First-principles data

At the PBEsol level, YRhS (space group F4̄3m) shows an atomic volume of 18.8 Å³ per atom. According to PET-OMAD-S+D3(BJ) (machine-learned potential), Mg₂CdZnS₄ (space group I4̄2m) has an atomic volume of 21.5 Å³ per atom. According to HSEsol+SOC, Co₂AlGe₂ (space group P3̄m1) ((0001) biaxial strain, ε = -2%) has an atomic volume of 12.4 Å³ per atom. At the r2SCAN+SOC level, In₂ZrF₆ (space group C2/m) (+2% uniaxial strain parallel to [100]) shows an atomic volume of 19.5 Å³ per atom.